First-principles data

| formula | space group | system | theory | remark | result |
|---|---|---|---|---|---|
| LiCdSeH | R-3m | - | r2SCAN | - | calculated E_gap 2.53 eV |
| Sn4SiCGe4 | P1 | - | r2SCAN | - | longest Ge bond length in the first coordination shell 2.665 Å |
| Fe2Co7Pt3 | Cm | -3% biaxial strain in the (001) plane, other dimensions held | EAM (force field) | - | E(ε) − E(0) 30.70 meV atom⁻¹; mean in-plane stress (negative in compression) -14.93 GPa |
| BiPt16Sb | C2/m | - | LDA | - | density of states N(E) averaged over approximately EF ± 0.4 eV 0.995 states/eV per atom |
| tetragonal rutile vanadium dioxide | - | - | MS-B86bl | - | magnetic moment per atom 0.33 μB per atom |
| USb2O6 | P-3m1 | - | PBEsol | without LO-TO splitting | highest Γ-point phonon frequency 597 cm⁻¹ |
| Bi2Sc2Sb2Te9 | Cm | - | r2SCANh | - | calculated E_gap 1.08 eV |
| In4Ag5Ni | C2/m | - | HSE06 | - | calculated E_gap 0.00 eV |
| bismuth phosphate | I41/a | - | r2SCAN | - | mh* (harmonic average over directions) 1.022 m_e |
| Ga3Co4V | I4/mmm | - | r2SCAN | - | magnetic moment per atom 0.31 μB per atom |
| PdFeS2 | P-6m2 | under uniaxial strain of -3% in the [0001] direction, other dimensions fixed | LDA | - | magnetic moment per atom 0.00 μB per atom |
| MoZrHfS6 | P-31m | - | TPSS | - | density of states N(E) averaged over approximately EF ± 0.4 eV 0.412 states/eV per atom |